- reaction Mo((CH3)3CN)2(N(CH3)2)2* → Mo(CH3C(CH2)(CH3)N)((CH3)3CN)(N(CH3)2)2* + H* on Mo(110) precovered with 9.1 NH per nm², 1.75 nm² cell: optB88-vdW//rev-vdW-DF2 (remark: the same calculation in rev-vdW-DF2 missed its lab check on clean surfaces' barriers; the layer rearranges into a higher form than its reference, and a lower one may exist; getting through the layer probably has a higher barrier; it binds differently on the clean surface) energy of the transition state less that on the clean surface, both relative to the gas 3.26 eV
- reaction H2* → 2 H* on Ru(0001) precovered with 1.9 PhEt per nm², 1.59 nm² cell, PhEt: ethylbenzene: r²SCAN+rVV10//rev-vdW-DF2 (remark: the same calculation in rev-vdW-DF2 missed its lab check on clean surfaces' barriers; the clean surface's cell may differ in width) energy of the transition state less that on the clean surface, both relative to the gas 0.15 eV